Computed values

When the (100) surface plane of MoPt<sub>4</sub> (I4/m, No. 87) (12.4 Å film) is calculated with r²SCAN+SOC, the vacuum work function is 5.26 eV.
When neutral antisite Te on the W sublattice (next to 6 S) in ordered W<sub>0.75</sub>Mo<sub>0.25</sub>S<sub>1.5</sub>Te<sub>0.5</sub> (P-6m2, No. 187) (36-atom cell, from the pure elements) is calculated with rev-vdW-DF2, the E<sub>f</sub> is 5.25 eV.
We ran PET-OMAD-S (machine-learned potential) on the (11-20) surface plane of HfTaNb (P3m1, No. 156) (7.0 Å film) and found that its γ<sub>surf</sub> is 1.98 J/m2.
We ran PBEsol on SrMg<sub>2</sub>Rh (Cmcm, No. 63) and found that its calculated bandgap energy is 0.00 eV.
We ran HSE06+D3(BJ) on RuI<sub>3</sub> (P6<sub>3</sub>/mcm, No. 193) (remark: doubtful: the cell's symmetry or starting geometry may have kept it from a lower structure) and found that its DOS within ~0.4 eV of E<sub>F</sub> is 0.484 states/eV per atom.
When Zn<sub>2</sub>InPN<sub>4</sub> (Pmn2<sub>1</sub>, No. 31) is calculated with mBEEF, the m<sub>e</sub>* is 0.26 m0.
When the (110) surface plane of AgCuIn<sub>2</sub>Bi<sub>2</sub> (F222, No. 22) (4.8 Å film) is calculated with LDA, the DOS within ~0.2 eV of E<sub>F</sub> is 0.257 states/eV per atom.
When ordered Zn<sub>0.5</sub>Cd<sub>0.5</sub>As<sub>4</sub> (P-1, No. 2) is calculated with r2SCAN, the V/N is 23.3 Å3/atom.
We ran PBEsol on a neutral K vacancy defect in RbKAuSb (P2<sub>1</sub>/m, No. 11) (32-atom cell) and found that its calculated widest band gap in the vicinity of the Fermi level is 0.899 eV and its calculated gap between the highest occupied and lowest unoccupied levels is 0.000 eV.
We ran r2SCAN on MoGeO<sub>4</sub> (I4<sub>1</sub>md, No. 109) and found that its a is 6.395 angstrom and its unit-cell parameter c is 6.098 angstrom.
When an Er dopant on a Lu site (site 2 of 2) in Lu<sub>2</sub>ZnO<sub>4</sub> (C2/m, No. 12) (1 in 8) is calculated with HSE06, the calculated gap between the highest occupied and lowest unoccupied levels is 4.451 eV, the net spin magnetization integrated over the cell is 3 μ_B and the maximum site-projected spin moment is 2.962 μ_B.
When a neutral Sr vacancy defect in Sr<sub>2</sub>InSbO<sub>6</sub> (C2/m, No. 12) (30-atom cell, from the pure elements) is calculated with r²SCAN+D4 (remark: doubtful: it includes the strain energy of another functional's geometry), the E<sub>f</sub> is 10.26 eV.
We ran r2SCAN on the (100) surface plane of CsH<sub>2</sub>I (Pmmn, No. 59) (10.8 Å film) and found that its absorptance of the freestanding film at 589 nm is 0.000 % and its absorptance of the freestanding film at 193 nm is 11.62 %.
When the (100) surface plane of Cs<sub>2</sub>Rb<sub>2</sub>OAt<sub>2</sub> (I4/mmm, No. 139) (8.5 Å film) is calculated with HSE06, the VBM depth below vacuum is 3.40 eV.
When Ge<sub>3</sub>N<sub>4</sub> (I4<sub>1</sub>/amd, No. 141) is calculated with HSE06, the calculated widest band gap in the vicinity of the Fermi level is 3.455 eV and the calculated gap between the highest occupied and lowest unoccupied levels is 3.455 eV.
We ran LDA+U+SOC on CmCd<sub>3</sub>O<sub>4</sub> (Pm-3m, No. 221) and found that its maximum site-projected spin moment is 6.383 μ_B and its largest magnitude of the atomic orbital moment μ<sub>L</sub> is 0.117 μ_B.
We ran HSE06 on ordered LaAl<sub>0.75</sub>Ga<sub>0.25</sub>O<sub>3</sub> (P-1, No. 2) and found that its calculated bandgap energy is 5.54 eV.
When the (110) surface plane of TiAgCuAl (P4mm, No. 99) (4.0 Å film) is calculated with r2SCAN, the vacuum work function is 4.26 eV.
When a neutral Ba vacancy defect in Ba<sub>2</sub>TiRuO<sub>6</sub> (I4/mmm, No. 139) (30-atom cell, from the pure elements) is calculated with PBEsol (remark: doubtful), the E<sub>f</sub> is 6.64 eV.
When the (001) surface plane of Ca<sub>3</sub>VN<sub>3</sub> (Cmcm, No. 63) (12.5 Å film) is calculated with r2SCAN, the VBM depth below vacuum is 2.95 eV.
We ran PBEsol on the (10-10) surface plane of Pd<sub>2</sub>Ag<sub>7</sub> (P-31m, No. 162) (17.0 Å film) and found that its vacuum work function is 4.39 eV.
We ran HSE06 on a S dopant on an O site in Ca<sub>6</sub>Ge<sub>2</sub>O (P2<sub>1</sub>/c, No. 14) (1 in 4) and found that its calculated widest band gap in the vicinity of the Fermi level is 0.537 eV and its calculated gap between the highest occupied and lowest unoccupied levels is 0.537 eV.
We ran HSE06 on the (010) surface of PtNi2 (C2/m) (3.7 Å film) (remark: doubtful: the run may have ended in a false, metastable or unconverged electronic or spin state) and found that its DOS within ~0.2 eV of E<sub>F</sub> is 0.367 states/eV per atom, its degree of spin polarisation around E<sub>F</sub> is -29.65 % and its maximum site-projected spin moment is 1.447 μ_B.
When the (010) surface of V4Rh (C2/m) (8.3 Å film) is calculated with PBEsol, the DOS within ~0.2 eV of E<sub>F</sub> is 1.192 states/eV per atom.